Computed values

[binary-encounter-Bethe (BEB) theory on G0W0 levels//ωB97X-D3(BJ)] gaseous LaCl2(OSiMe3), name: dichloro(trimethylsiloxo)lanthanum (remark: not checked against measurements): total ionisation cross section σ_ion for 12 eV electrons = 0.852 Å², total ionisation cross section σ_ion for 15 eV electrons = 4.42 Å², total ionisation cross section σ_ion for 20 eV electrons = 10.9 Å², total ionisation cross section σ_ion for 30 eV electrons = 19.4 Å², total ionisation cross section σ_ion for 50 eV electrons = 26.0 Å², total ionisation cross section σ_ion for 70 eV electrons = 27.1 Å²
[binary-encounter-Bethe (BEB) theory on G0W0 levels//ωB97X-D3(BJ)] gaseous SiMe(OMe)3, name: trimethoxy(methyl)silane (remark: not checked against measurements): total ionisation cross section σ_ion for 12 eV electrons = 0.320 Å², total ionisation cross section σ_ion for 15 eV electrons = 1.86 Å², total ionisation cross section σ_ion for 20 eV electrons = 6.07 Å², total ionisation cross section σ_ion for 30 eV electrons = 12.7 Å², total ionisation cross section σ_ion for 50 eV electrons = 18.5 Å², total ionisation cross section σ_ion for 70 eV electrons = 20.0 Å²